We ran r2SCAN+SOC on ZrTiSn [P-62m] and found that its volume is 20.9 Å³/atom.
When a neutral O vacancy defect (Vac_O) (site 2 of 3) in ordered Sr₀.₇₅Ca₀.₂₅FeO₃ [P4/mmm] (40-atom supercell, elemental reference states) is calculated with DFT-HSE06 (remark: doubtful: it includes the strain energy of another functional's geometry), the formation energy is 0.07 eV.
We ran PBEsol+DMFT on Ni₇In₃ [C2/m] and found that its largest lasting moment of a d shell in the paramagnet is 0.200 μB, its largest instantaneous moment of a d shell is 1.002 μB and its mass enhancement of the quasiparticles is 1.671.
When Se substituting for Br in Cs2LiIrBr6 [P-3m1] (1 in 18) is calculated with r2SCAN+D3(BJ)-ATM, the substitution energy is 1.89 eV.
When CaSnSe₂ [P4/mmm] is calculated with r2SCANh, the volume is 26.8 Å³/atom.
When Sc₃Cu₂AgSe₆ [P3̄1m] is calculated with DFT-PBEsol, the volume is 19.3 Å³/atom.
When a (110)-oriented surface of Ta₅Fe [P4/mmm] (t_film = 9.0 Å) is calculated with DFT-r2SCAN (remark: doubtful), the work function is 4.67 eV.
We ran DFT-PBEsol on a (100)-oriented surface of TiSi [Cmmm] (t_film = 12.6 Å) and found that its surface energy is 1.74 J/m2.